Computed values

NaCuI6 [P-1] by HSE06 → K_0 5 GPa
Ag2In3Bi [Fmm2] by HSE06 (remark: without LO-TO splitting) → highest phonon wavenumber at q = 0 (without LO–TO splitting) 153 cm⁻¹
Tl2CrFCl3 [Immm] by CHGNet 0.3.0 (machine-learned potential) (remark: without LO-TO splitting) → highest phonon wavenumber at q = 0 (without LO–TO splitting) 230 cm⁻¹
WV2C [Cmcm] by MACE-MPA-0 (machine-learned potential) (remark: without LO-TO splitting) → highest phonon wavenumber at q = 0 (without LO–TO splitting) 399 cm⁻¹
AsSb2Te4 [R-3m] by rVV10 → single-crystal elastic constant C33 46.72 GPa, single-crystal elastic constant C44 11.85 GPa, ν_VRH 0.421
Pb4CaTe5 [R-3m] by r2SCAN → formation energy from the elements -0.78 eV per atom
RuCuZn2 [R-3m] by PET-OMAD-S (machine-learned potential) → G_H 54.14 GPa, polycrystalline Young's modulus (Hill) 146.1 GPa, total-energy difference E − E_P4/mmm 124.2 meV atom⁻¹, ν_VRH 0.349, isotropic aggregate V_P 4.967 km/s, polycrystalline transverse sound velocity 2.390 km/s
tetragonal CHN [I4mm], at 0.5 GPa by r2SCAN → calculated band gap 7.08 eV
C6H8N2O2 [P21/c], +2% biaxial strain in the (010) plane, other dimensions held by r2SCAN0 → calculated band gap 4.15 eV
Cd2HgSe3 [Imm2] by vdW-DF → formation energy from the elements -0.53 eV per atom
Ca3As2 [P63/mmc] by evGW@r2SCAN → calculated band gap 2.69 eV
SrRh2S6 [P-31m] by PET-OMAD-S (machine-learned potential) → volume 19.3 Å³ per atom
HfNi3Si4 [Pm] by HSE06 → DOS within ~0.2 eV of E_F 0.260 states/eV per atom
Pb2NbIrO6 [Fm-3m] by PBEsol → electron effective mass m* 0.27 m_0
SrSc2S3O [Cmc2_1], (001) in-plane biaxial strain of +0.75% by vdW-DF2 → volume 20.9 Å³ per atom
Ta6HgAu [P4/mmm] by PET-OMAD-S (machine-learned potential) → formation energy from the elements -0.01 eV per atom